Calculated properties

* monoclinic ZrO2 (space group P21/c), Cl on O's site next to interstitial F, charge -1, spin 1/2, on the O site with 3 Zr at a mean 2.09 Å, about C1 symmetry, nucleus: F with 3 Zr at 2.14 to 2.56 Å and 1 O at 2.29 Å, part of the defect, 3.37 Å from the atom with the most spin: hybrid DFT (HSE06) Voronoi atomic spin population ρ 0.009 electrons, Np↑ − Np↓ in the atom's PAW sphere 0.002 electrons
* wurtzite AlN (space group P63mc), Co on Al's site, charge -2, spin 1, about C1 symmetry, nucleus: Al with 4 N at 1.81 to 1.92 Å, 3.02 Å from the atom with the most spin: DD-PBE0 on HSE06 geometries ²⁷Al quadrupolar coupling constant -7.51 MHz, Voronoi atomic spin population ρ -0.008 electrons
* bare (111)-oriented rhodium surface, ordered monolayer of the phosphonic acid C8H19O3P (R-PO(OH)2 → RPO3H* + ½ H2, R = octyl), areal density 4.02 nm⁻², 1-molecule supercell: optB88-vdW on rev-vdW-DF2 geometries (remark: not checked against measurements; noisy by about 0.05 eV) bare-substrate work function 5.47 eV
* perovskite SrZrO3 with 1 Sc substituting for Zr and 1 H interstitial per 8 formula units, most stable configuration found, fully relaxed, P1 symmetry, pseudocubic a ≤ b ≤ c, clamped single-domain values at 0 K: DFT-LDA (remark: not checked against measurements; the cell is polar, so this may be a frozen ferroelectric's response) secant permittivity along c between ±1 MV/cm 34.1, P_ind (1 MV/cm, c axis, stiffer polarity) 2.92 μC/cm2, energy-storage density W at E = 1 MV/cm (E ∥ c, stiffer polarity) 1.46 J/cm³, induced polarization P_ind at E = 1 MV/cm (along c, softer polarity) 2.93 μC/cm2, energy storage density at 1 MV/cm in the softer direction along the c axis 1.48 J/cm³
* α-aluminium oxide (space group R-3c, no. 167), complex formed by zirconium incorporated on the aluminum sublattice and fluorine incorporated on the oxygen sublattice, charge +1, spin 1/2, about C1 symmetry, nucleus: F with 2 Al at 1.79 to 1.98 Å and 1 Zr at 2.12 Å, part of the defect, 2.12 Å from the atom with the most spin: r2SCAN on HSE06 geometries (remark: in a test radical the isotropic part was over 25% off the all-electron value) isotropic part of the fluorine-19 hyperfine coupling 210 MHz, ¹⁹F axial hyperfine parameter (A∥ − a_iso)/2 60.2 MHz
* SiO2(101) surface (α-cristobalite) bearing 4.9 OH/nm² as single silanols, reaction O-ZnCl* + H → O-Zn* + HCl (ligand's removal by a hydrogen atom; following O-H* + ZnCl2 → O-ZnCl* + HCl; the grafted Zn is bonded to one O and one OH of the surface), slab model with a 1.63 nm² lateral cell: transition-state theory on RPBE//r2SCAN+rVV10 (remark: not checked against measurements) log10(rate/s⁻¹) per free site from the gas at 1 Torr, 100 °C 1.4, log10(rate/s⁻¹) per free site from the gas at 1 Torr, 200 °C 2.3, log10(rate/s⁻¹) per free site from the gas at 1 Torr, 300 °C 2.8, log10(rate/s⁻¹) per free site from the gas at 1 Torr, 400 °C 3.2
* (V_O + N) complex near the SiO2/4H-SiC interface, polar faces, depth 0.9 Å from interface 1 into amorphous SiO2, 4H-SiC Si face (0001): HISS (remark: one site in one model; the same calculation in HSE06 missed its lab check) Et − Ev (0/-1), 4H-SiC 1.48 eV
* rock-salt magnesium monoxide, arsenic incorporated on the magnesium sublattice, uncharged, spin magnetic moment 1 μB: HSE06 (partly with r2SCAN force constants) + T-matrix (remark: not checked against measurements; leaves out scattering by the defect's spin or reorientation) minimum resonant phonon-scattering frequency, sharp or broad, from the phase shifts δ(ω) 3.1 THz
* heavily doped GaSb (F-43m) with 3.12% substitution of Ga by B ([B] = 5.5×10²⁰ cm⁻³), neutral dopants in a periodic supercell, lattice constants fixed at the undoped r2SCAN+rVV10 values, without SOC: LAK on r2SCAN geometries (remark: not checked against measurements) ratio of free-carrier concentration in the host bands to dopant concentration 0.00
* R3m InGaZnO4 with 11.1% of the Zn atoms replaced by Ta (1.4×10²¹ cm⁻³), Ga and Zn on separate crystal planes, periodically arranged neutral dopants, cell fixed to the undoped r2SCAN one, site point group m, spin-orbit interaction omitted: DFT (r2SCAN) (remark: not checked against measurements) calculated EC − EV of the undoped host 1.749 eV
* gaseous SnCl2(NH3), name: amminedichlorotin: G0W0@ωB97X-D3(BJ)//ωB97X-D3(BJ) (remark: not checked against measurements) vertical ionization energy from occupied level 2 (counted from the HOMO, degenerate levels as one) 10.7 eV, vertical ionization energy from occupied level 3 (counted from the HOMO, degenerate levels as one) 11.1 eV, vertical ionization energy from occupied level 4 (counted from the HOMO, degenerate levels as one) 11.5 eV, vertical ionization energy from occupied level 5 (counted from the HOMO, degenerate levels as one) 12.1 eV, vertical ionization energy from occupied level 6 (counted from the HOMO, degenerate levels as one) 13.1 eV, vertical ionization energy from occupied level 7 (counted from the HOMO, degenerate levels as one) 15.9 eV
* P diffusion in bulk Cu: DFT (PBEsol) (remark: the same calculation in r2SCAN missed its lab check) energy penalty for substitutional occupancy by P relative to its most stable state there 0.00 eV, energy of the P_Cu–V_Cu pair relative to the most stable P state there 1.01 eV, E(P interstitial or interstitialcy) − E(most stable P state there) 2.42 eV
* substitutional Mo on Ru sites at the Σ3 (111)[1-10] STGB in CsCl-structured RuAl, segregant areal density 6.49 nm^-2: LAK + Landauer transport (remark: the same calculation in r2SCAN missed its lab check on pure metals' clean boundaries; may not be converged) excess specific resistance relative to the clean boundary 1.77 fΩ m², area-specific resistance 3.30 fΩ m², mean electron reflection probability 82.1 %, ballistic Landauer conductance per unit area 0.2488 ×10¹⁵ S/m²
* a-InGaZnO (In:Ga:Zn = 2:3:1), O atom (bonded to 2 In and 1 Ga; 2.80 Å from the defect) at an O vacancy (charge +2; the missing O was bonded to 2 Ga and 1 Zn; nearest metals Zn at 2.2 Å, In at 2.5 Å, Ga at 2.7 Å, Ga at 3.0 Å and Zn at 3.2 Å): HSE06 on r2SCAN geometries (remark: such values missed their lab check; a learned potential made the glass) ¹⁷O quadrupolar coupling constant C_Q 6.45 MHz
* zinc-blende gallium monoarsenide (space group F-43m, no. 216), complex formed by an arsenic vacancy defect and sulfur incorporated on the arsenic sublattice, N↑ − N↓ equivalent to 0 μB at q = +2 and 1 μB at q = +1: HISS (remark: one charge is never the lowest (negative U); the pair isn't bound at some charges; this method missed its lab check) transition level ε(+/2+) measured from the VBM 0.79 eV, transition level ε(+/2+) measured down from the CBM 0.93 eV
* HfZrO4 (space group Pc), La on Hf's site next to a vacancy of O, polar orthorhombic phase, Hf and Zr in alternate (001) planes, charge -2, spin 1/2, on the O site with 2 Hf and 1 Zr at a mean 2.11 Å, about C1 symmetry, nucleus: Zr with 7 O at 2.00 to 2.29 Å, with the most spin: hybrid DFT (HSE06) (remark: hardly checked against measurements for such a metal; much of the isotropic part may be the PAW potential's error; the isotropic part is numerically unsure by about 3 MHz; the orbital term is left out, and may be large; the isotropic part lacks core polarization) isotropic ⁹¹Zr HFCC 25.2 MHz
* a-InGaO (In:Ga = 3:1), In atom (neighbours O at 2.09, 2.18, 2.21, 2.34 and 2.43 Å; H at 1.74 Å; nearest metal Ga at 3.11 Å; 1.74 Å from the defect) at interstitial H (charge -1; as H on metal; nearest metals In at 1.7 Å, In at 2.1 Å, In at 2.9 Å, Ga at 3.0 Å and In at 3.6 Å): LAK on r2SCAN geometries (remark: such values missed their lab check, which had only other elements; a learned potential made the glass; usually not the lowest form at this charge; includes a lasting rearrangement of the glass) nuclear quadrupole interaction constant C_Q(¹¹⁵In) -238 MHz, electric-field-gradient (EFG) asymmetry η 0.34
* HfC (space group Fm-3m), Pd on C's site: DFT (r2SCAN) partial charge on palladium from Bader analysis -1.26 e, magnetic moment on the Pd atom 0 Bohr magnetons, trace of the relaxation volume tensor 14.9 Å^3, nearest Pd–Hf separation 2.53 Å
* aqueous cleavage, by acid hydrolysis with H3O⁺, of the Al-O bond of Al(OH)2(H2O)-OSi(OH)3 in a cluster model of aluminum silicate, microsolvated by 3 additional H2O, c(etchant) = 1 mol/L, bond hydrolysis: ωB97M-V/C-PCM//B3LYP-D4 (remark: this method missed its lab check; the metal has fewer neighbors than in many solids, so may react far more easily than its film; the metal may hold too few waters; ωB97M-V's barriers on metals are below measured ones; forms with a further bridge, which can be much lower, were left out) Gibbs free energy of activation ΔG‡ at 25 °C for the greatest climb from the reactants or any previously reached minimum 55.8 kJ mol⁻¹, decadic logarithm of the Eyring–Polanyi rate per bond in s⁻¹ at 25 °C with etchant at 1 mol dm⁻³ 3.0
* diffusion of the pair of substitutional B and a vacancy on Si sites along the (101) twin boundary in MnP-type NiSi: DFT (r2SCAN) (remark: not checked against measurements) barrier height for diffusive migration along [010] 1.14 eV, barrier height for diffusive migration along [-101] 1.50 eV, lowest-direction migration energy relative to bulk 0.27 eV, migration barrier in the easiest direction minus the bulk's, plus the segregation energy 0.22 eV
* amorphous Ga-Zn oxide (Ga:Zn = 5:1), O atom (bonded to 3 Ga; 2.20 Å from the defect) at interstitial H (charge +1; as a hydroxyl; nearest metals Ga at 2.3 Å, Ga at 2.8 Å, Ga at 2.9 Å, Zn at 2.9 Å and Ga at 3.1 Å): LAK on r2SCAN geometries (remark: such values missed their lab check; a learned potential made the glass) ¹⁷O quadrupolar coupling constant C_Q -2.10 MHz
* gas-phase reaction Sc(CH3O)Cl2 + CH3OH → Sc(CH3O)2Cl + HCl: ωB97X-D3(BJ) Sc–O internuclear separation for the new bond in the first-listed product 1.85 Å, Sc–O Mayer bond order in the first product (new bond) 0.94, Hirshfeld charge of Sc in the first product 0.79 e, length of the new hydrogen–chlorine bond in the second reaction product 1.28 Å, Mayer's bond order for the new hydrogen-chlorine bond in the second-listed product 0.99
* reaction CoCp(CO)* → Co(CO)* + (Cp)* on Co/Si-terminated CoSi2(110): rev-vdW-DF2 (remark: this method missed its lab check; the path may rise further; only an estimate, as no saddle converged) reaction barrier measured from the adsorbed reactant 1.67 eV
* the gas-phase protolysis TaClF4 + HCl → TaCl2F3 + HF: transition-state theory with Eckart tunneling on r2SCAN-D4//ωB97X-D3(BJ) (remark: the same calculation in ωB97M-V missed its lab check on rates) log10 of the bimolecular rate constant in cm³/(molecule·s) at 100 °C (high-pressure limit) -15.2, log10 of the bimolecular rate constant in cm³/(molecule·s) at 200 °C (high-pressure limit) -14.8, log10 of the bimolecular rate constant in cm³/(molecule·s) at 300 °C (high-pressure limit) -14.5, log10 of the bimolecular rate constant in cm³/(molecule·s) at 400 °C (high-pressure limit) -14.3